Computed values

MoK2F5 [Pnma]
functional: r2SCAN+U
shear modulus: 16 GPa
Young's modulus: 41 GPa